Computed values

When ZrPtNi4 (space group F-43m) (at 7.5 GPa) is calculated with DFT (r2SCAN), the V/N is 12.3 Å³ per atom.

When Ru3Ni2Al5 (space group P4/mmm) is calculated with DFT (PBEsol), the V/N is 12.7 Å³ per atom.